Computed values

## ordered MoS0.5Se1.5, nanosheet
r2SCAN meta-GGA results
remark: doubtful
ionization potential (IP): 5.9 eV